DFT results

According to r2SCAN+rVV10, a surface Ru atom (bonded to 9 Ru, and to N of the adsorbate; 0.1 Å above the adsorbate-free surface's top heavy atom) beside intact adsorbed SiMe3(NMe2) on clean Ru(0001) (at a coverage of 0.99/nm²) has a min. Ru-Ru bond distance of 2.65 Å, a longest Ru–Ru bond length of 2.74 Å and a Ru–N(ads) bond length of 2.35 Å.